crystal	theory	remark	log10 of an upper bound on the rate constant in cm³ molecule⁻¹ s⁻¹ (100 °C, high-pressure limit)	log10 of an upper bound on the rate constant in cm³ molecule⁻¹ s⁻¹ (200 °C, high-pressure limit)	log10 of an upper bound on the rate constant in cm³ molecule⁻¹ s⁻¹ (300 °C, high-pressure limit)	log10 of an upper bound on the rate constant in cm³ molecule⁻¹ s⁻¹ (400 °C, high-pressure limit)
vapor-phase ligand metathesis of HfHI$_3$ with BH$_3$ giving HfH$_2$I$_2$ and BH$_2$I	collision-limit rate theory on r2SCAN-D4//ωB97X-D3(BJ)	not checked against measurements; no saddle was found, and the real rate may be far lower; the pair may be trapped as a complex	-25.5	-21.7	-19.2	-17.4
gas-phase conversion of ScBr$_3$ to Sc(PH$_2$)Br$_2$ via protonolysis by PH$_3$ with release of HBr	collision-limit rate theory on PW6B95-D3(BJ)//ωB97X-D3(BJ)	the same calculation in ωB97M-V missed its lab check on rates; no saddle was found, and the real rate may be far lower	-30.3	-25.6	-22.5	-20.3
protolytic cleavage of a ligand from GaF$_3$ by CH$_3$CH(CH$_3$)OH yielding Ga(CH$_3$CH(CH$_3$)O)F$_2$ and HF in the gas phase	collision-limit rate theory on PBE0-D3(BJ)//ωB97X-D3(BJ)	the same calculation in ωB97M-V missed its lab check on rates; no saddle was found, and the real rate may be far lower; the pair may be trapped as a complex	-12.2	-11.9	-11.7	-11.6
Sn(N(CH$_3$)$_2$)4(g) + OH(g) → Sn(CH$_3$NCH$_2$)(N(CH$_3$)$_2$)3(g) + H$_2$O(g)	collision theory for hard spheres 5 Å across	not checked against measurements; no saddle was found, and the real rate may be far lower	-9.3	-9.2	-9.2	-9.1